NbPd9In2 (P4/mmm) was studied in r²SCAN, where its Nb-site Vzz equals 0.29 ×10²¹ V/m², its η of the EFG at Nb equals 0.00, its magnitude of CQ(Nb) equals 2.21 MHz, its highest nuclear quadrupole resonance frequency of niobium equals 0.368 MHz, its In-site Vzz equals 0.75 ×10²¹ V/m² and its η of the EFG at In equals 0.00.
Within r²SCAN, La3Ir2Cu2Ge4 (Immm) is found to have a Cu-site Vzz of 6.12 ×10²¹ V/m², a η of the EFG at Cu of 0.37, a magnitude of CQ(Cu) of 32.5 MHz and a highest nuclear quadrupole resonance frequency of copper of 16.6 MHz.
Mg8Ni2Rh (C2/m) was studied in r²SCAN, where its Ni-site Vzz equals 0.57 ×10²¹ V/m², its η of the EFG at Ni equals 0.39, its magnitude of CQ(Ni) equals 2.22 MHz, its highest nuclear quadrupole resonance frequency of nickel equals 1.14 MHz, its Rh-site Vzz equals 1.50 ×10²¹ V/m² and its η of the EFG at Rh equals 0.73.
C14H20MnN2O10 (P-1) was studied in r2SCAN+rVV10, where its N-site Vzz equals -4.52 ×10²¹ V/m², its η of the EFG at N equals 0.08, its magnitude of CQ(N) equals 2.23 MHz, its highest nuclear quadrupole resonance frequency of nitrogen equals 1.72 MHz, its Mn-site Vzz equals -1.37 ×10²¹ V/m² and its η of the EFG at Mn equals 0.85.